At the HSE level, GaAlGe2Te2 (R3m, No. 160) shows a computed least direct gap of 1.26 eV, a density of 4.64 g/cm³ and an energy above competing phases of 0 meV/atom.